a free-standing (10-10) film of 12 cation layers cut from α (corundum, R-3c) Al2O3 (indexed on a 4.8 × 4.8 × 13.0 Å cell, with 9 H2O taken up on each face per 62 Å² cell) was studied in r2SCAN on r2SCAN+rVV10 geometries (remark: not checked against measurements), where its ΔE vs. bulk α phase (R-3c) + free H2O at 0 K equals -124.2 meV per cation.